DFT results

Task: estimate the r2SCAN result for YbZnSn (space group No. 186).
Answer: states at the Fermi level 0.30 per eV per atom

Task: estimate the r2SCAN result for Hf$_{5}$Zn$_{4}$Al (space group No. 123).
Answer: states at the Fermi level 0.36 per eV per atom

Task: estimate the r2SCAN result for LaCu$_{4}$Au (space group No. 216).
Answer: states at the Fermi level 0.40 per eV per atom

Task: estimate the r2SCAN result for FePd12Al3 (space group P4/mmm).
Answer: states at the Fermi level 0.72 per eV per atom